[r2SCAN] NiPdSi2 in Pmc21: average vacancy-set energy = 1.12 eV
[r2SCAN] Tc2TaTi in Fm-3m: average vacancy-set energy = 3.12 eV
[r2SCAN] trinickel silicide (Ni3Si) in I4/mmm: average vacancy-set energy = 0.67 eV
[r2SCAN] Al3CuHf2 in R-3m: average vacancy-set energy = 2.22 eV
[r2SCAN] PdAl in P213: average vacancy-set energy = 1.69 eV
[r2SCAN] Ta2Si in Fddd: average vacancy-set energy = 2.79 eV
[r2SCAN] Co2ScGe in Fm-3m: average vacancy-set energy = 0.68 eV
[r2SCAN] FeSi-type TcSi: average vacancy-set energy = 2.13 eV
[r2SCAN] AlGa2Mn5 in I4/mmm: average vacancy-set energy = 1.34 eV
[r2SCAN] AuCu3-type Pb3La: average vacancy-set energy = 0.53 eV
[r2SCAN] AlGa2Fe6 in C2/m: average vacancy-set energy = 1.44 eV
[r2SCAN] Ga9Ni2Y3 in Immm: average vacancy-set energy = 0.77 eV
[r2SCAN] MgPt2Ge in P63/mmc: average vacancy-set energy = 1.19 eV
[r2SCAN] TaHf4ScGe4 in P4/m: average vacancy-set energy = 2.32 eV
[r²SCAN+rVV10] Bi2AuPdBa in P2_1/m: average vacancy-set energy = 0.78 eV
[r2SCAN] ZnBa2Ge3 in Fmmm: average vacancy-set energy = 1.01 eV
[PBEsol] MgCu2-type Al2Sc: average vacancy-set energy = 1.78 eV
[r2SCAN] Y5Ge4 in Cmce: average vacancy-set energy = 1.58 eV
[r2SCAN] Pd12Au3Sb in P4/mmm: average vacancy-set energy = 0.58 eV
[r2SCAN] Ga2Fe3Tc in Cmmm: average vacancy-set energy = 1.35 eV
[r2SCAN] Au5Pd4 in I4/mmm: average vacancy-set energy = 1.01 eV
[r2SCAN] Heusler GaNi2Sc: average vacancy-set energy = 0.00 eV
[r2SCAN] Fe13Ge3 in Pm-3m: average vacancy-set energy = 0.92 eV
[r2SCAN] CaZn4 in I4/mmm: average vacancy-set energy = 1.08 eV
[r2SCAN] ZnLaGe in P6_3/mmc: average vacancy-set energy = 1.86 eV
[r2SCAN] YGa in Cmcm: average vacancy-set energy = 2.22 eV
[r2SCAN] Hf3Mo2Ge3 in P63/mcm: average vacancy-set energy = 1.67 eV
[r2SCAN] BiAu3Sr2 in Fmmm: average vacancy-set energy = 0.95 eV
[r2SCAN] CoFe3Hf2 in P6_3/mmc: average vacancy-set energy = 2.70 eV
[r2SCAN] ZnSr2Si3 in Fmmm: average vacancy-set energy = 1.31 eV
[r2SCAN] LaHo2Si4 in Immm: average vacancy-set energy = 1.38 eV
[r2SCAN] SnNiY in Pnma: average vacancy-set energy = 1.73 eV